Computed values

| compound | system | theory | remark | initial-state O 1s binding-energy shift (relative to its element's mean in the defect-free film) [eV] | initial-state O 1s binding-energy shift (relative to the same atom without the defect) [eV] |
|---|---|---|---|---|---|
| InGaZnO4 in a low-density amorphous state at 5.53 g/cm³ | O atom (bonded to 1 In, 2 Ga and 1 Zn; 3.99 Å from the defect) at interstitial H (charge +1; as a hydroxyl; nearest metals Zn at 2.4 Å, Zn at 2.4 Å, Zn at 2.4 Å, Ga at 2.4 Å and In at 2.7 Å) | r2SCAN | not checked against measurements; a learned potential made the glass; without the cell's charged background, about 0.2 eV higher per unit of positive charge; with the core hole its sign may differ | 0.20 | 0.05 |